Simulation summary

Task: estimate the r²SCAN result for substitutional Sb on the As site at the As-core 90° Shockley partial in gallium monoarsenide (space group F-43m, cubic) (Burgers vector 1/6⟨112⟩, line along ⟨110⟩, glide plane (111), core structure: glide set, with the double-period reconstruction, one defect per 16.0 Å of line).
Answer: d_min(Sb–X) in bulk, X = any neighboring atom, charge state 0 2.59 Å, q_Löwdin(Sb), bulk, defect charge 0 0.22 e and relaxation volume in the bulk, charge state 0 11.3 Å3

Q: What does PBEsol give for substitutional Sb (Ta site) at the 1/2⟨111⟩ dislocation of screw character in elemental tantalum (space group Im-3m, cubic) (slip vector 1/2⟨111⟩, line sense along ⟨111⟩, one defect per 8.5 Å of dislocation length)?
A: The Sb nearest-neighbour distance at the dislocation core is 2.81 Å, the q_Löwdin(Sb) at the dislocation core is 0.07 e, the separation between the most favourable binding site and the centre of the dislocation core is 3.0 Å and the ΔV/V (Voronoi) of its most favorable site in the clean core is 0.6 %.